Simulation summary

compound, system, theory, remark, result
anatase-phase TiO₂ in which 2 In and 1 Mo replace Ti atoms in a cell of 16 formula units, "minimum-energy configuration among those examined, at zero applied stress", HSE06 on r²SCAN+rVV10 geometries, the same calculation in r2SCAN+rVV10 missed its lab check; the rutile cell can't hold a distortion that may lower it; these methods wrongly put other TiO2 phases below rutile, total energy with respect to the rutile phase -63.2 meV per formula unit
Fe_6 on the (101) surface of α-cristobalite SiO₂ bearing 4.9 F atoms per nm², -, r²SCAN+rVV10, "this method missed its lab check; reactions weren't searched for, so a lower one may exist", energy of the surface-bond-breaking configuration relative to the lowest-energy intact configuration 0.05 eV
In₂O₃ (amorphous), nearest metal to an H on metal at an O vacancy holding two H (charge +2), LAK ΔSCF on r²SCAN geometries, not checked against measurements; a learned potential made the glass, 1σ of the In 3d CLS (N = 7 sites with In as that atom) 0.19 eV
*MoO₂Br₂ → *MoO₂Br + *Br on Mo(321) predosed with oxygen to 10.8 atoms nm⁻², cell cross-section 1.11 nm^2, RPBE//rev-vdW-DF2, "the layer rearranges into a higher form than its reference, and a lower one may exist", forward activation barrier from the adsorbed reactant 0.38 eV; TS energy vs. gas-phase reactant -0.68 eV
sinoite (disilicon dinitride oxide), "C_{N}–C_{N} pair, ground-state structure at each charge state q", DFT-HSE06, the supercell may bias an open shell's anisotropy; not checked against measurements, "minimum principal component of the elastic dipole tensor for q = 0 (positive = expansive) 5.7 eV; P_2 (q = 0), elastic dipole tensor eigenvalue with P_1 ≤ P_2 ≤ P_3 (positive for expansion) 7.6 eV; P_1 in the 0 charge state (elastic dipole principal values ordered P_1 ≥ P_2 ≥ P_3, positive for dilatation of the crystal) 12.5 eV"
amorphous In-Ga-Zn oxide (In:Ga:Zn = 5:1:3), "O atom (bonded to 1 In, 1 Ga and 2 Zn; 3.71 Å from the defect) at interstitial H (charge -1; as H on metal; nearest metals Zn at 1.7 Å, Zn at 1.9 Å, In at 2.3 Å, Ga at 2.4 Å and Zn at 3.1 Å)", DFT-r2SCAN, "not checked against measurements; a learned potential made the glass; usually not the lowest form at this charge; without the cell's charged background, about 0.2 eV higher per unit of positive charge; with the core hole its sign may differ", "ΔE_B(O 1s, initial state) with respect to the pristine-film O average 0.43 eV; change in the atom's initial-state O 1s binding energy on introducing the defect 0.11 eV"
interfacial Zn at coincident Mo(110)/Ru(0001), "Mo-site substitution 1.2 Å from the interfacial plane, one impurity atom per 1.05 nm², supercell of 15:16 surface unit cells, 24.7° in-plane rotation, 3% and 0.9% strain applied to Ru", DFT-r2SCAN, "not checked against measurements; an idealized interface, with no sites tried inside the Ru", energy change on moving the solute from a substitutional site in bulk Mo to the segregation site -0.31 eV
the reaction AlCl2* → AlCl* + Cl* on Rh(100), -, rev-vdW-DF2, this method missed its lab check, forward activation barrier from the adsorbed reactant 0.01 eV
O vacancy near the Al₂O₃/In-terminated InP(001) interface, "0.1 Å into the amorphous Al2O3 from interface 1, the upper cation-terminated (001) face of InP against Al2O3", DFT-HSE06, one site in one model; a metastable level; includes a wider rearrangement of the stack; this method missed its lab check, defect transition level (+1/0) above E_V of InP 0.22 eV
amorphous In-Ga oxide (In:Ga = 1:5), "Ga atom (bonded to 5 O at 1.92 to 1.96 Å), defect-free, quenched sample 7", HSE06 on r²SCAN geometries, such values missed their lab check; a learned potential made the glass, ⁷¹Ga C_Q 19.2 MHz
bare amorphous Al2O3, "surface Al atom (bonded to 3 O, and to Cl of the adsorbate; 0.1 Å below the adsorbate-free surface's top heavy atom) beside intact adsorbed TiCl4, coverage 0.90 per nm²", r²SCAN ΔSCF on r²SCAN+rVV10 geometries, "its lab check passed, but had no case like this; one small patch, and a learned potential made the glass; its calibration, in a metal, may not carry over; at best metastable, as a reacted form is lower", "Al 2p3/2 binding energy (referenced to the vacuum level of the adsorbate-free surface, calibrated to one measured line) 80.06 eV"
"tetragonal P42/nmc phase of Hf₀.₅Zr₀.₅O₂ with La (6.25% of cation sites) and Y (6.25% of cation sites), charge-balanced by vacancies on 3.12% of the O sublattice", "fully relaxed, single Hf₁₄Zr₁₄La₂Y₂O₆₂ SQS", DFT-HSE06, "not checked against measurements; the tetragonal cell is distorted, and is tetragonal only on average", "minimum pseudocubic lattice parameter 5.133 Å; intermediate pseudo-cubic cell parameter 5.142 Å; max(a_pc, b_pc, c_pc) 5.171 Å"